crystal, space group, theory, remark, ΔH_mix relative to GeSiO4 (C2) and SnSiO4 (C2) [meV per atom]
SnGeSi2O8, P1, PBEsol0, doubtful: it includes the strain energy of another functional's geometry, -0.671